LuSbO4 (space group P2_12_12); PW91 (remark: doubtful: it relaxed to a cell whose proportions differ from the given one's by over 8%); electron effective mass 0.34 electron masses
NaTa3O8 (space group Pmmn), -2.4% uniaxial strain along [010]; DFT-PBEsol; electron effective mass 1.07 electron masses
lithium aluminum disulfide (space group R3m); LAK; electron effective mass 0.31 electron masses
ordered W0.5Mo0.5O2 (space group P-6m2); PBE+D3(BJ); electron effective mass 0.66 electron masses
CdGe2Br6 (space group P-3m1); DFT (LDA); electron effective mass 0.32 electron masses
scheelite-type silver pertechnetate (space group I4_1/a), +1% [001] uniaxial strain; DFT-PBE; electron effective mass 1.18 electron masses
MoCrO6 (space group P2_1/m), biaxially strained by -0.75% in the (001) plane; AM05; electron effective mass 1.44 electron masses
ordered AlTe0.25Se0.5S0.25 (space group P3m1); PBE+D3(BJ); electron effective mass 0.45 electron masses